Computed values

Formula  System  Functional  Remark  Ir-Ir bond length (min) [Å]  d_max(Ir–Ir) [Å]  r(Ir_surf–C_ads) [Å]  r(Ir_surf–Ru_ads) [Å]
bare Ir(111)  surface Ir atom (bonded to 9 Ir, and to C and Ru of the adsorbate; 0.2 Å above the adsorbate-free surface's top heavy atom) beside intact adsorbed RuCp2, coverage 0.98 per nm²  r2SCAN+rVV10  partly dissociated, with a bond stretched by over 18%; at best metastable, as a reacted form is lower  2.69  2.86  2.15  2.97